Relaxed structures from a DFT study of SiMe3Cl adsorbed on GaN(10-10), with one NH2 on each top Ga and one H on each top N

They can include metastable forms and reference structures, such as a clean host or a free molecule. Learned potentials proposed many of the starting structures, and made any amorphous part.

A slab (C3ClGa48H45N60Si), relaxed in r2SCAN+rVV10 with the first 72 atoms held:
158
Lattice="10.8451 0 0 -4.9375 9.0948 0 0 0 35" pbc="T T F"
H 2.153 0.94 5
H 4.947 2.454 5.001
H 7.739 3.969 5
H -0.313 5.485 5.001
H 2.476 7.003 5
H 5.271 8.517 5.001
H 4.32 0.944 5.148
H 7.113 2.458 5.148
H -0.94 3.975 5.149
H 1.854 5.49 5.149
H 4.644 7.007 5.148
H -3.407 8.523 5.148
N 1.445 0.383 5.471
N 4.237 1.899 5.471
N 7.03 3.414 5.471
N -1.023 4.93 5.472
N 1.769 6.446 5.472
N 4.561 7.962 5.471
H 8.385 1.216 6.479
H 0.332 2.733 6.479
H 3.125 4.248 6.479
H 5.918 5.764 6.479
H -2.135 7.279 6.479
H 0.656 8.796 6.479
Ga 1.394 0.711 7.309
Ga 4.186 2.227 7.309
Ga 6.979 3.743 7.309
Ga -1.074 5.258 7.309
Ga 1.718 6.775 7.31
Ga 4.51 8.29 7.309
N 8.537 0.934 7.448
N 0.484 2.45 7.448
N 3.276 3.966 7.448
N 6.068 5.481 7.448
N -1.985 6.997 7.448
N 0.807 8.513 7.448
Ga 6.809 0.778 8.312
N 3.084 0.95 8.274
Ga -1.244 2.294 8.312
N 5.876 2.466 8.274
Ga 1.548 3.81 8.312
N 8.668 3.982 8.274
Ga 4.341 5.326 8.312
N 0.615 5.498 8.275
Ga -3.712 6.841 8.312
N 3.407 7.013 8.274
Ga -0.92 8.357 8.312
N 6.199 8.529 8.274
N 7.122 0.198 10.128
Ga 2.789 1.514 10.105
N -0.93 1.714 10.127
Ga 5.582 3.03 10.106
N 1.862 3.23 10.127
Ga 8.374 4.546 10.106
N 4.654 4.745 10.127
Ga 0.321 6.062 10.106
N -3.399 6.261 10.127
Ga 3.113 7.577 10.106
N -0.607 7.777 10.128
Ga 5.905 9.093 10.105
Ga 5.421 0.001 11.048
N 1.697 0.198 11.031
Ga 8.213 1.517 11.047
N 4.489 1.714 11.031
Ga 0.16 3.033 11.048
N 7.282 3.229 11.032
Ga 2.952 4.549 11.048
N -0.771 4.745 11.031
Ga 5.745 6.064 11.048
N 2.021 6.261 11.031
Ga -2.309 7.58 11.048
N 4.813 7.777 11.031
Ga 1.395 0.759 12.864
N 8.517 0.955 12.876
Ga 4.187 2.275 12.863
N 0.464 2.471 12.877
Ga 6.979 3.791 12.863
N 3.256 3.987 12.877
Ga -1.073 5.307 12.863
N 6.048 5.502 12.876
Ga 1.719 6.823 12.863
N -2.005 7.018 12.877
Ga 4.511 8.338 12.864
N 0.788 8.534 12.876
Ga 6.817 0.756 13.799
N 3.096 0.956 13.786
Ga 9.608 2.271 13.799
N 5.889 2.471 13.785
Ga 1.556 3.788 13.799
N -2.164 3.987 13.784
Ga 4.348 5.304 13.8
N 0.629 5.503 13.785
Ga 7.139 6.819 13.799
N 3.42 7.019 13.787
Ga -0.913 8.336 13.798
N -4.633 8.535 13.786
Ga -0.008 0.017 15.605
N 7.113 0.194 15.626
Ga 2.783 1.533 15.604
N 9.905 1.709 15.626
Ga 5.576 3.05 15.603
N 1.853 3.226 15.627
Ga -2.477 4.565 15.601
N 4.645 4.743 15.629
Ga 0.316 6.081 15.603
N 7.436 6.258 15.625
Ga 3.107 7.596 15.606
N -0.614 7.775 15.625
N 1.719 0.173 16.485
N 4.51 1.691 16.483
N 7.303 3.205 16.482
N -0.75 4.72 16.479
N 2.04 6.237 16.486
N 4.833 7.753 16.487
Ga 8.219 1.478 16.589
Ga 0.166 2.993 16.587
Ga 2.958 4.509 16.59
Ga 5.752 6.025 16.592
Ga -2.3 7.541 16.585
Ga 0.49 9.06 16.587
H 1.542 0.54 17.426
H 4.332 2.06 17.423
H 7.121 3.577 17.42
H -0.937 5.099 17.414
H 1.862 6.607 17.425
H 4.657 8.121 17.427
N 8.522 0.832 18.335
N 0.474 2.341 18.331
N 3.274 3.86 18.334
N 6.071 5.363 18.331
N -1.983 6.852 18.311
N 0.795 8.412 18.334
H 7.819 0.136 18.577
H -0.248 1.668 18.583
H 2.558 3.18 18.589
H 5.355 4.684 18.586
H -2.721 6.195 18.56
H 0.078 7.738 18.589
H 8.464 1.551 19.05
H 0.449 3.065 19.042
H 3.248 4.579 19.049
H 5.715 0.033 19.054
H 6.073 6.066 19.063
H -1.964 7.535 19.061
H 0.276 5.626 19.566
H 8.528 4.091 19.719
H 1.214 4.551 20.629
C 0.533 5.407 20.605
H -1.518 2.822 20.675
C 8.784 3.771 20.732
H 1.07 6.27 21.006
H 7.852 3.598 21.274
Si -0.998 5.032 21.592
Cl -2.107 6.792 21.774
H -0.001 3.563 23.299
C -0.575 4.493 23.32
H 0.023 5.248 23.831
H -1.477 4.321 23.91

A slab (C3ClGa48H45N60Si), relaxed in r2SCAN+rVV10 with the first 72 atoms held:
158
Lattice="10.8451 0 0 -4.9375 9.0948 0 0 0 35" pbc="T T F"
H 2.153 0.94 5
H 4.947 2.454 5.001
H 7.739 3.969 5
H -0.313 5.485 5.001
H 2.476 7.003 5
H 5.271 8.517 5.001
H 4.32 0.944 5.148
H 7.113 2.458 5.148
H -0.94 3.975 5.149
H 1.854 5.49 5.149
H 4.644 7.007 5.148
H -3.407 8.523 5.148
N 1.445 0.383 5.471
N 4.237 1.899 5.471
N 7.03 3.414 5.471
N -1.023 4.93 5.472
N 1.769 6.446 5.472
N 4.561 7.962 5.471
H 8.385 1.216 6.479
H 0.332 2.733 6.479
H 3.125 4.248 6.479
H 5.918 5.764 6.479
H -2.135 7.279 6.479
H 0.656 8.796 6.479
Ga 1.394 0.711 7.309
Ga 4.186 2.227 7.309
Ga 6.979 3.743 7.309
Ga -1.074 5.258 7.309
Ga 1.718 6.775 7.31
Ga 4.51 8.29 7.309
N 8.537 0.934 7.448
N 0.484 2.45 7.448
N 3.276 3.966 7.448
N 6.068 5.481 7.448
N -1.985 6.997 7.448
N 0.807 8.513 7.448
Ga 6.809 0.778 8.312
N 3.084 0.95 8.274
Ga -1.244 2.294 8.312
N 5.876 2.466 8.274
Ga 1.548 3.81 8.312
N 8.668 3.982 8.274
Ga 4.341 5.326 8.312
N 0.615 5.498 8.275
Ga -3.712 6.841 8.312
N 3.407 7.013 8.274
Ga -0.92 8.357 8.312
N 6.199 8.529 8.274
N 7.122 0.198 10.128
Ga 2.789 1.514 10.105
N -0.93 1.714 10.127
Ga 5.582 3.03 10.106
N 1.862 3.23 10.127
Ga 8.374 4.546 10.106
N 4.654 4.745 10.127
Ga 0.321 6.062 10.106
N -3.399 6.261 10.127
Ga 3.113 7.577 10.106
N -0.607 7.777 10.128
Ga 5.905 9.093 10.105
Ga 5.421 0.001 11.048
N 1.697 0.198 11.031
Ga 8.213 1.517 11.047
N 4.489 1.714 11.031
Ga 0.16 3.033 11.048
N 7.282 3.229 11.032
Ga 2.952 4.549 11.048
N -0.771 4.745 11.031
Ga 5.745 6.064 11.048
N 2.021 6.261 11.031
Ga -2.309 7.58 11.048
N 4.813 7.777 11.031
Ga 1.395 0.759 12.864
N 8.516 0.954 12.875
Ga 4.186 2.275 12.864
N 0.463 2.47 12.877
Ga 6.978 3.791 12.864
N 3.256 3.986 12.876
Ga -1.074 5.306 12.863
N 6.048 5.502 12.876
Ga 1.719 6.823 12.863
N -2.005 7.018 12.877
Ga 4.511 8.339 12.864
N 0.787 8.534 12.877
Ga 6.816 0.756 13.798
N 3.096 0.956 13.788
Ga 9.607 2.271 13.798
N 5.888 2.471 13.787
Ga 1.556 3.787 13.798
N -2.165 3.986 13.783
Ga 4.347 5.303 13.798
N 0.629 5.503 13.783
Ga 7.139 6.821 13.799
N 3.421 7.019 13.785
Ga -0.913 8.336 13.799
N -4.633 8.536 13.788
Ga -0.006 0.019 15.608
N 7.115 0.196 15.626
Ga 2.785 1.529 15.609
N 9.904 1.709 15.626
Ga 5.573 3.048 15.606
N 1.854 3.223 15.626
Ga -2.479 4.567 15.601
N 4.642 4.74 15.624
Ga 0.314 6.083 15.6
N 7.434 6.259 15.626
Ga 3.107 7.597 15.602
N -0.616 7.775 15.626
N 1.718 0.171 16.491
N 4.512 1.686 16.489
N 7.301 3.208 16.482
N -0.752 4.723 16.473
N 2.041 6.237 16.48
N 4.832 7.754 16.486
Ga 8.218 1.481 16.587
Ga 0.164 2.998 16.578
Ga 2.955 4.51 16.588
Ga 5.749 6.023 16.586
Ga -2.3 7.538 16.593
Ga 0.493 9.054 16.591
H 1.542 0.544 17.431
H 4.336 2.049 17.432
H 7.123 3.578 17.422
H -0.932 5.095 17.413
H 1.862 6.609 17.419
H 4.655 8.113 17.429
N 8.52 0.859 18.348
N 0.451 2.354 18.325
N 3.277 3.874 18.333
N 6.046 5.37 18.332
N -1.976 6.86 18.322
N 0.829 8.389 18.327
H 7.832 0.142 18.579
H -0.324 1.756 18.607
H 2.62 3.144 18.598
H 5.335 4.676 18.56
H -2.715 6.207 18.582
H 0.113 7.708 18.577
H 5.725 0.006 19.049
H 0.532 3.09 19.018
H 5.977 6.087 19.046
H -1.956 7.581 19.037
H 8.411 1.583 19.052
H 3.227 4.581 19.059
H 6.041 8.701 19.693
Cl 3.166 0.845 20.369
H -3.936 7.359 20.474
C -4.483 8.287 20.652
H 0.165 2.389 21.088
H 5.465 8.049 21.23
Si 1.528 0.389 21.582
C 0.637 1.971 21.978
H 1.317 2.718 22.39
H -0.147 1.782 22.716
H -2.147 7.805 22.883
C -2.717 8.704 23.123
H 2.883 0.298 23.65
H -3.524 8.422 23.804

A slab (C3ClGa48H45N60Si), relaxed in r2SCAN+rVV10 with the first 72 atoms held:
158
Lattice="10.8451 0 0 -4.9375 9.0948 0 0 0 35" pbc="T T F"
H 2.153 0.94 5
H 4.947 2.454 5.001
H 7.739 3.969 5
H -0.313 5.485 5.001
H 2.476 7.003 5
H 5.271 8.517 5.001
H 4.32 0.944 5.148
H 7.113 2.458 5.148
H -0.94 3.975 5.149
H 1.854 5.49 5.149
H 4.644 7.007 5.148
H -3.407 8.523 5.148
N 1.445 0.383 5.471
N 4.237 1.899 5.471
N 7.03 3.414 5.471
N -1.023 4.93 5.472
N 1.769 6.446 5.472
N 4.561 7.962 5.471
H 8.385 1.216 6.479
H 0.332 2.733 6.479
H 3.125 4.248 6.479
H 5.918 5.764 6.479
H -2.135 7.279 6.479
H 0.656 8.796 6.479
Ga 1.394 0.711 7.309
Ga 4.186 2.227 7.309
Ga 6.979 3.743 7.309
Ga -1.074 5.258 7.309
Ga 1.718 6.775 7.31
Ga 4.51 8.29 7.309
N 8.537 0.934 7.448
N 0.484 2.45 7.448
N 3.276 3.966 7.448
N 6.068 5.481 7.448
N -1.985 6.997 7.448
N 0.807 8.513 7.448
Ga 6.809 0.778 8.312
N 3.084 0.95 8.274
Ga -1.244 2.294 8.312
N 5.876 2.466 8.274
Ga 1.548 3.81 8.312
N 8.668 3.982 8.274
Ga 4.341 5.326 8.312
N 0.615 5.498 8.275
Ga -3.712 6.841 8.312
N 3.407 7.013 8.274
Ga -0.92 8.357 8.312
N 6.199 8.529 8.274
N 7.122 0.198 10.128
Ga 2.789 1.514 10.105
N -0.93 1.714 10.127
Ga 5.582 3.03 10.106
N 1.862 3.23 10.127
Ga 8.374 4.546 10.106
N 4.654 4.745 10.127
Ga 0.321 6.062 10.106
N -3.399 6.261 10.127
Ga 3.113 7.577 10.106
N -0.607 7.777 10.128
Ga 5.905 9.093 10.105
Ga 5.421 0.001 11.048
N 1.697 0.198 11.031
Ga 8.213 1.517 11.047
N 4.489 1.714 11.031
Ga 0.16 3.033 11.048
N 7.282 3.229 11.032
Ga 2.952 4.549 11.048
N -0.771 4.745 11.031
Ga 5.745 6.064 11.048
N 2.021 6.261 11.031
Ga -2.309 7.58 11.048
N 4.813 7.777 11.031
Ga 1.395 0.759 12.864
N 8.517 0.954 12.876
Ga 4.186 2.275 12.864
N 0.464 2.47 12.877
Ga 6.979 3.79 12.864
N 3.256 3.986 12.877
Ga -1.074 5.306 12.862
N 6.048 5.501 12.876
Ga 1.72 6.823 12.863
N -2.005 7.018 12.876
Ga 4.511 8.338 12.864
N 0.787 8.534 12.876
Ga 6.817 0.756 13.799
N 3.095 0.956 13.79
Ga 9.609 2.271 13.798
N 5.888 2.47 13.786
Ga 1.556 3.787 13.799
N -2.163 3.986 13.783
Ga 4.348 5.304 13.8
N 0.629 5.502 13.783
Ga 7.139 6.819 13.797
N 3.421 7.019 13.786
Ga -0.914 8.336 13.797
N -4.633 8.535 13.788
Ga 10.836 0.013 15.608
N 7.114 0.195 15.626
Ga 2.784 1.533 15.61
N 9.907 1.708 15.627
Ga 5.576 3.049 15.604
N 1.853 3.225 15.629
Ga -2.479 4.565 15.599
N 4.644 4.741 15.628
Ga 0.316 6.084 15.599
N 7.435 6.257 15.623
Ga 3.11 7.598 15.606
N -0.617 7.775 15.624
N 1.718 0.171 16.493
N 4.511 1.689 16.489
N 7.303 3.205 16.479
N -0.752 4.724 16.476
N 2.039 6.239 16.478
N 4.835 7.749 16.489
Ga 8.218 1.48 16.589
Ga 0.163 2.997 16.581
Ga 2.958 4.514 16.588
Ga 5.753 6.022 16.594
Ga -2.3 7.535 16.585
Ga 0.492 9.056 16.589
H 1.539 0.515 17.44
H 4.33 2.061 17.428
H 7.123 3.581 17.417
H -0.926 5.092 17.417
H 1.858 6.61 17.418
H 4.659 8.123 17.428
N 8.533 0.818 18.321
N 3.252 3.873 18.339
N 6.078 5.34 18.322
N -1.983 6.87 18.326
N 0.803 8.386 18.326
N 0.468 2.415 18.355
H -2.678 6.154 18.536
H 7.829 0.133 18.588
H -0.187 1.676 18.608
H 2.486 3.253 18.6
H 5.356 4.67 18.581
H 0.061 7.733 18.579
H 5.747 0.009 19.042
H 0.324 3.162 19.027
H 3.28 4.605 19.042
H -2.122 7.58 19.037
H 8.557 1.514 19.058
H 6.102 6.04 19.055
H 2.843 1.203 19.574
Cl 6.238 8.401 20.428
H -1.18 9.014 20.395
C 3.143 0.808 20.547
H 3.769 1.565 21.029
H 0.457 2.557 21.226
Si 1.653 0.433 21.59
C 0.749 1.974 22.1
H -0.153 1.733 22.666
H 1.388 2.6 22.728
H -2.366 7.55 22.751
C -2.838 8.484 23.063
H -3.719 8.236 23.656
H -2.134 9.017 23.708

A slab (C3ClGa48H45N60Si), relaxed in r2SCAN+rVV10 with the first 72 atoms held:
158
Lattice="10.8451 0 0 -4.9375 9.0948 0 0 0 35" pbc="T T F"
H 2.153 0.94 5
H 4.947 2.454 5.001
H 7.739 3.969 5
H -0.313 5.485 5.001
H 2.476 7.003 5
H 5.271 8.517 5.001
H 4.32 0.944 5.148
H 7.113 2.458 5.148
H -0.94 3.975 5.149
H 1.854 5.49 5.149
H 4.644 7.007 5.148
H -3.407 8.523 5.148
N 1.445 0.383 5.471
N 4.237 1.899 5.471
N 7.03 3.414 5.471
N -1.023 4.93 5.472
N 1.769 6.446 5.472
N 4.561 7.962 5.471
H 8.385 1.216 6.479
H 0.332 2.733 6.479
H 3.125 4.248 6.479
H 5.918 5.764 6.479
H -2.135 7.279 6.479
H 0.656 8.796 6.479
Ga 1.394 0.711 7.309
Ga 4.186 2.227 7.309
Ga 6.979 3.743 7.309
Ga -1.074 5.258 7.309
Ga 1.718 6.775 7.31
Ga 4.51 8.29 7.309
N 8.537 0.934 7.448
N 0.484 2.45 7.448
N 3.276 3.966 7.448
N 6.068 5.481 7.448
N -1.985 6.997 7.448
N 0.807 8.513 7.448
Ga 6.809 0.778 8.312
N 3.084 0.95 8.274
Ga -1.244 2.294 8.312
N 5.876 2.466 8.274
Ga 1.548 3.81 8.312
N 8.668 3.982 8.274
Ga 4.341 5.326 8.312
N 0.615 5.498 8.275
Ga -3.712 6.841 8.312
N 3.407 7.013 8.274
Ga -0.92 8.357 8.312
N 6.199 8.529 8.274
N 7.122 0.198 10.128
Ga 2.789 1.514 10.105
N -0.93 1.714 10.127
Ga 5.582 3.03 10.106
N 1.862 3.23 10.127
Ga 8.374 4.546 10.106
N 4.654 4.745 10.127
Ga 0.321 6.062 10.106
N -3.399 6.261 10.127
Ga 3.113 7.577 10.106
N -0.607 7.777 10.128
Ga 5.905 9.093 10.105
Ga 5.421 0.001 11.048
N 1.697 0.198 11.031
Ga 8.213 1.517 11.047
N 4.489 1.714 11.031
Ga 0.16 3.033 11.048
N 7.282 3.229 11.032
Ga 2.952 4.549 11.048
N -0.771 4.745 11.031
Ga 5.745 6.064 11.048
N 2.021 6.261 11.031
Ga -2.309 7.58 11.048
N 4.813 7.777 11.031
Ga 1.396 0.76 12.863
N 8.516 0.955 12.876
Ga 4.187 2.275 12.864
N 0.463 2.471 12.876
Ga 6.979 3.791 12.865
N 3.256 3.986 12.876
Ga -1.075 5.306 12.864
N 6.048 5.502 12.877
Ga 1.718 6.822 12.863
N -2.005 7.018 12.877
Ga 4.51 8.338 12.862
N 0.786 8.533 12.876
Ga 6.815 0.756 13.797
N 3.097 0.956 13.786
Ga 9.608 2.273 13.797
N 5.889 2.472 13.788
Ga 1.555 3.788 13.799
N -2.166 3.988 13.79
Ga 4.348 5.303 13.798
N 0.627 5.502 13.785
Ga 7.14 6.819 13.799
N 3.42 7.018 13.782
Ga -0.913 8.335 13.8
N -4.632 8.534 13.783
Ga -0.008 0.021 15.599
N 7.111 0.194 15.622
Ga 2.786 1.534 15.606
N 9.905 1.712 15.623
Ga 5.574 3.045 15.609
N 1.853 3.226 15.626
Ga -2.477 4.565 15.61
N 4.645 4.74 15.627
Ga 0.314 6.08 15.604
N 7.436 6.257 15.628
Ga 3.104 7.597 15.599
N -0.617 7.773 15.628
N 1.716 0.176 16.479
N 4.511 1.685 16.489
N 7.302 3.203 16.493
N -0.751 4.721 16.488
N 2.042 6.237 16.478
N 4.831 7.756 16.475
Ga 8.222 1.471 16.584
Ga 0.168 2.993 16.588
Ga 2.956 4.511 16.588
Ga 5.746 6.029 16.58
Ga -2.303 7.545 16.588
Ga 0.492 9.054 16.594
H 1.534 0.546 17.418
H 4.333 2.061 17.428
H 7.124 3.545 17.441
H -0.931 5.094 17.426
H 1.862 6.612 17.416
H 4.657 8.124 17.416
N 8.539 0.807 18.325
N 0.476 2.327 18.327
N 3.27 3.845 18.319
N -2.01 6.899 18.338
N 0.815 8.371 18.322
N 6.05 5.454 18.357
H 7.84 0.095 18.538
H -0.263 1.671 18.579
H 2.559 3.167 18.587
H 5.404 4.708 18.61
H -2.782 6.285 18.598
H 0.096 7.698 18.579
H 8.405 1.519 19.035
H 0.477 3.046 19.042
H 5.891 6.202 19.024
H -1.976 7.629 19.043
H 3.306 4.539 19.057
H 0.832 9.072 19.056
H 8.471 4.233 19.62
Cl 5.905 2.35 20.387
H -1.506 2.915 20.437
C 8.737 3.813 20.593
H -1.482 4.547 21.108
H 6.07 5.595 21.213
Si 7.214 3.446 21.592
C 6.319 4.996 22.09
H 5.393 4.764 22.619
H 6.945 5.603 22.749
H 8.072 1.444 22.756
C 7.607 2.382 23.066
H 6.705 2.142 23.632
H 8.301 2.898 23.735

A slab (C3ClGa48H45N60Si), relaxed in r2SCAN+rVV10 with the first 72 atoms held:
158
Lattice="10.8451 0 0 -4.9375 9.0948 0 0 0 35" pbc="T T F"
H 2.153 0.94 5
H 4.947 2.454 5.001
H 7.739 3.969 5
H -0.313 5.485 5.001
H 2.476 7.003 5
H 5.271 8.517 5.001
H 4.32 0.944 5.148
H 7.113 2.458 5.148
H -0.94 3.975 5.149
H 1.854 5.49 5.149
H 4.644 7.007 5.148
H -3.407 8.523 5.148
N 1.445 0.383 5.471
N 4.237 1.899 5.471
N 7.03 3.414 5.471
N -1.023 4.93 5.472
N 1.769 6.446 5.472
N 4.561 7.962 5.471
H 8.385 1.216 6.479
H 0.332 2.733 6.479
H 3.125 4.248 6.479
H 5.918 5.764 6.479
H -2.135 7.279 6.479
H 0.656 8.796 6.479
Ga 1.394 0.711 7.309
Ga 4.186 2.227 7.309
Ga 6.979 3.743 7.309
Ga -1.074 5.258 7.309
Ga 1.718 6.775 7.31
Ga 4.51 8.29 7.309
N 8.537 0.934 7.448
N 0.484 2.45 7.448
N 3.276 3.966 7.448
N 6.068 5.481 7.448
N -1.985 6.997 7.448
N 0.807 8.513 7.448
Ga 6.809 0.778 8.312
N 3.084 0.95 8.274
Ga -1.244 2.294 8.312
N 5.876 2.466 8.274
Ga 1.548 3.81 8.312
N 8.668 3.982 8.274
Ga 4.341 5.326 8.312
N 0.615 5.498 8.275
Ga -3.712 6.841 8.312
N 3.407 7.013 8.274
Ga -0.92 8.357 8.312
N 6.199 8.529 8.274
N 7.122 0.198 10.128
Ga 2.789 1.514 10.105
N -0.93 1.714 10.127
Ga 5.582 3.03 10.106
N 1.862 3.23 10.127
Ga 8.374 4.546 10.106
N 4.654 4.745 10.127
Ga 0.321 6.062 10.106
N -3.399 6.261 10.127
Ga 3.113 7.577 10.106
N -0.607 7.777 10.128
Ga 5.905 9.093 10.105
Ga 5.421 0.001 11.048
N 1.697 0.198 11.031
Ga 8.213 1.517 11.047
N 4.489 1.714 11.031
Ga 0.16 3.033 11.048
N 7.282 3.229 11.032
Ga 2.952 4.549 11.048
N -0.771 4.745 11.031
Ga 5.745 6.064 11.048
N 2.021 6.261 11.031
Ga -2.309 7.58 11.048
N 4.813 7.777 11.031
Ga 1.391 0.756 12.863
N 8.518 0.957 12.878
Ga 4.184 2.272 12.859
N 0.464 2.471 12.873
Ga 6.981 3.79 12.861
N 3.26 3.989 12.879
Ga -1.075 5.307 12.863
N 6.052 5.503 12.877
Ga 1.716 6.821 12.865
N -2.009 7.017 12.882
Ga 4.51 8.341 12.866
N 0.79 8.534 12.876
Ga 6.821 0.75 13.806
N 3.095 0.952 13.775
Ga -1.233 2.275 13.802
N 5.89 2.466 13.773
Ga 1.552 3.792 13.794
N 8.677 3.989 13.788
Ga 4.35 5.311 13.791
N 0.623 5.504 13.783
Ga 7.137 6.822 13.805
N 3.421 7.02 13.785
Ga -0.909 8.335 13.8
N 6.208 8.533 13.796
Ga -0.004 0.031 15.618
N 7.124 0.179 15.64
Ga 2.77 1.53 15.59
N -0.928 1.718 15.625
Ga 5.568 3.05 15.576
N 1.856 3.227 15.613
Ga -2.468 4.569 15.606
N 4.664 4.759 15.63
Ga 0.307 6.078 15.609
Ga 3.1 7.577 15.612
N -0.603 7.781 15.623
N 7.429 6.259 15.652
N 4.498 1.705 16.445
N 7.297 3.187 16.442
N 1.718 0.173 16.482
N -0.756 4.715 16.486
N 2.031 6.212 16.458
N 4.83 7.766 16.497
Ga 8.238 1.463 16.588
Ga 0.182 2.997 16.608
Ga 2.961 4.5 16.569
Ga 5.736 6.072 16.557
Ga -2.277 7.56 16.595
Ga 0.491 9.079 16.606
H 1.542 0.569 17.415
H 4.342 2.049 17.394
H 7.128 3.386 17.424
H -0.973 5.093 17.418
H 1.97 6.512 17.441
H 4.596 8.005 17.468
N 0.586 2.336 18.319
N 3.423 3.939 18.318
H 6.89 4.875 18.33
N -1.935 6.866 18.3
N 8.602 1.184 18.399
H 5.241 4.606 18.445
N 5.99 5.34 18.448
N 0.475 8.69 18.43
H 2.884 3.123 18.599
H -1.085 7.35 18.62
H -0.246 1.844 18.659
H 8.301 0.288 18.78
H 1.306 8.226 18.795
H 5.281 0.425 18.997
H 8.228 1.901 19.012
H 0.788 3.064 18.997
H 3.184 4.681 18.976
H -2.648 7.144 18.965
Cl 3.239 7.107 19.23
H 6.197 8.24 19.423
H -2.275 5.244 20.11
Si 6.13 5.871 20.222
C 6.275 7.724 20.382
H 7.564 3.92 20.738
C 7.711 5.005 20.74
H -3.625 8.011 20.849
H 4.711 4.008 20.991
H 5.453 8.102 20.992
H 3.849 5.546 21.205
C 4.819 5.061 21.263
H 7.96 5.283 21.768
H 5.17 5.09 22.3
